Simulation summary

| Crystal | Space group | Method | Formation energy per atom [eV/atom] |
|---|---|---|---|
| Sc$_3$YAlN$_5$ | R3m | r2SCAN+rVV10 | -1.96 |